DFT results

## electron-attachment-induced fragmentation of vapor-phase SiH2F into SiH2⁻ and neutral F
CCSD(T)//ωB97X-D3(BJ) results
remark: not checked against measurements
reaction threshold energy from thermochemistry at 0 K: 4.30 eV

## dissociative (e,2e) reaction of gas-phase CCl3I leading to neutral CCl3 and the I⁺ ion
PBE0-D3(BJ)//ωB97X-D3(BJ) results
reaction threshold energy from thermochemistry at 0 K: 11.87 eV